[r²SCAN shifted to the HSE06 gap] hexagonal BaGe4N7Y (space group P6_3mc): threshold energy for direct absorption of 1 per micrometer = 3.28 eV, calculated absorption onset relative to the band gap = 0.45 eV, threshold energy for direct absorption of 10 per micrometer = 4.84 eV, direct-transition absorption coefficient α(589 nm) = 0.00 per μm, ideal solar cell efficiency for a 0.5 μm thick absorber with direct absorption only = 2.0 %
[r²SCAN] monoclinic Be2F8GaNa (space group C2/m): shortest Be–F distance = 1.46 angstrom, shortest Ga–F distance = 1.86 angstrom, shortest Na–F distance = 2.25 angstrom